Calculated properties

According to r²SCAN+rVV10, CdMgTe₂ (I-42d, tetragonal) has a relative energy E_rel (reference: Cm structure) of -2.03 meV per atom. At the PET-OMat-S (machine-learned potential) level, wurtzite SiGe (P63mc) shows a relative energy E_rel (reference: Cm structure) of 16.04 meV per atom.